Computed values

compound; space group; functional; result
Cu2SiSe3; P-1; DFT-r2SCAN; volume per atom 22 A^3/atom
Al2O2Te; Cmmm; DFT-r2SCAN; "D_calc 2.85 g/cm³; ΔE vs. competing phases 526 meV per atom; crystal binding energy relative to isolated atoms 4.89 eV atom⁻¹"
BaCaSi(101); Pnma, no. 62; DFT-PBE; γ_surf 0.5 J/m²
Zr3AuO; P4/mmm; DFT-r2SCAN; formation enthalpy -1.4 eV atom⁻¹
LAU-type SiO2 at 205 K and 2 bar; -; PBE-D3(BJ); energy relative to the quartz analog 11.5 kJ/mol per T
Si: silicon with 3 B added and 1 Si removed, in charge state −1, structure 49ca21; -; DFT-r2SCAN; ΔE vs. initial structure -1.02 eV
NaCaAlH6; F-43m, no. 216; DFT-PBEsol; formation enthalpy -0.3 eV atom⁻¹
LuAcPt; P4/nmm, no. 129; r2SCAN+rVV10; volume per atom 28 A^3/atom